According to hybrid DFT (HSE06), BiOF in R-3m (pressure: 9 GPa) has a dilatation ΔV/V of -8.229 %. At the DFT (r2SCAN) level, PtAg in R-3m (pressure: 5 GPa) shows a dilatation ΔV/V of -2.594 %. According to r2SCAN+rVV10, AlBNSb in P3m1 (pressure: 2 GPa) has a dilatation ΔV/V of -2.498 %. According to DFT (r2SCAN), Ba2OsP2 in I4/mmm (pressure: 1 GPa) has a dilatation ΔV/V of -2.537 %. At the DFT (r2SCAN) level, Ba3FeSn2O9 in P-3m1 (pressure: 5 GPa) shows a dilatation ΔV/V of -2.972 %. At the DFT (r2SCAN) level, Au2Al2C3 in R3m (pressure: 3 GPa) shows a dilatation ΔV/V of -2.094 %. According to hybrid DFT (HSE06), CsAuSe2 in P4/mbm (at 1 GPa) has a dilatation ΔV/V of -4.794 %. According to r2SCAN+D3(BJ), SnZnSe2 in P3m1 (pressure: 4 GPa) has a dilatation ΔV/V of -9.908 %. At the DFT (r2SCAN) level, CoIr3Ge2 in P-6m2 (pressure: 8 GPa) shows a dilatation ΔV/V of -2.822 %. At the r2SCAN+D3(BJ) level, C28H32CdO9 in C2 (pressure: 1.5 GPa) shows a dilatation ΔV/V of -7.157 %. At the DFT (PBEsol) level, Y3CoZn2 in P4/mmm (pressure: 3 GPa) shows a dilatation ΔV/V of -3.658 %. At the DFT (r2SCAN) level, Ba3Ga2O6 in I4/mmm (pressure: 5 GPa) shows a dilatation ΔV/V of -4.056 %.